First-principles data

r2SCAN predicts that BeTaN2 in P63mc has a volume of 9.5 Å³ per atom. r2SCAN predicts that ErInO3 in R3c has a formation energy of -2.87 eV per atom. r2SCAN predicts that Ta2Zn3Al14Ge (tantalum zinc aluminum germanide) in I4/mmm has a mean ε2 of the transitions between bands from 800 to 2500 nm of 104.1, a mean absorption of a small sphere in water from 700 to 1350 nm of 2.2 μm² per μm³ and a mean absorption of a small sphere in water from 400 to 700 nm of 8.6 μm² per μm³. r2SCAN predicts that KMg2SbP in P4/nmm has a least plasma energy over polarisations of 0.51 eV, a ratio of the second-greatest to the greatest of the three principal plasma energies of 1, a share of sunlight that a flat surface absorbs of 53 %, a plasmonic quality −ε1/ε2 at 1064 nm of 4.94, a reflectance at 1064 nm of 70 % and a contrast of the reflectance between polarisations at 1064 nm of 71 points. r²SCAN+rVV10 predicts that PbSn2Po2Te in I4/mmm has a density of 8.08 g/cm³, an energy above competing phases of 7 meV/atom and a cohesive energy of 3.16 eV/atom. r²SCAN, with independent particles predicts that Re3C in R-3c has a film's extinction coefficient k at 365 nm of 3.12 and a film's refractive index n at 365 nm of 3.30. r²SCAN+U predicts that K2Fe(SeO3)2 in R-3m has a largest atomic moment of 3.52 μB, a magnetisation of 0.00 T and a lead of parallel spins over the best other order of -5 meV per magnetic atom. r2SCAN predicts that CdAlGe3Si3AsS in R3m (remark: without scattering by electrons; metallic, and in good metals electrons carry most of the heat; the lattice part leaves out scattering by electrons, so may be too high) has a lattice thermal conductivity along a at 300 K by the Boltzmann equation in r2SCAN of 22.74 W/(m K), a lattice thermal conductivity along b at 300 K by the Boltzmann equation in r2SCAN of 22.74 W/(m K), a lattice thermal conductivity along c at 300 K by the Boltzmann equation in r2SCAN of 6.52 W/(m K), a mean lattice thermal conductivity with one isotope of each element at 300 K by the Boltzmann equation in r2SCAN of 20.76 W/(m K) and a lattice thermal conductivity in its best direction at 300 K by the Boltzmann equation in r2SCAN of 22.74 W/(m K). r2SCAN predicts that a (010)-oriented surface of Rb6Cr7Te10 (rubidium chromium telluride) in Amm2 has an ionization potential of 3.12 eV. r2SCAN predicts that a (010)-oriented surface of zinc molybdate in P2/c has an ionization potential of 7.42 eV. HSE06 predicts that MgBe2S3 (magnesium beryllium sulfide) in P-4m2 has a calculated band gap of 4.02 eV. HSEsol gives TlLuAu2Br6 (thallium lutetium gold bromide) in P1 a static dielectric constant of 8.0.